Computed values

At the optPBE-vdW level, Rb$_{2}$SeCl$_{4}$Br$_{2}$ (#139) (cell parameters taken from Rb$_{2}$SCl$_{4}$Br$_{2}$) shows a hole mass (harmonic mean over directions) of 1.607 m_e.